Computed values

Q: What does mTASK give for the (010) surface of RaS2 [#15] (9.6 Å thick film)?
A: The E_vac − E_CBM is 1.31 eV.

Q: What does HSE give for the (010) surface of ordered Mg0.2Cd0.6Hg0.2Te [#8] (6.9 Å thick film)?
A: The E_vac − E_CBM is 3.52 eV.